Calculated properties

Ba₅Ga₅Si in P6̄m2, Sb replacing Si (Sb_Si), 1 in every 4 substituted by BEEF-vdW (remark: doubtful) => N(E) within ~0.4 eV of EF 0.383 states/eV per atom